DFT results

Q: What does r2SCAN+D4 give for indium replacing gallium (InGa) (next to 2 As and 2 Bi) in Ga4As3Bi [C2, No. 5] (substitution level 1/24)?
A: The computed energy gap between occupied and unoccupied states is 0.000 eV.

Q: What does DFT-HSE06 give for a neutral missing phosphorus atom (VP) (site 2 of 2) in Ga7P2AsSb4 [R3m, No. 160] (42 atoms per supercell)?
A: The computed energy gap between occupied and unoccupied states is 0.000 eV.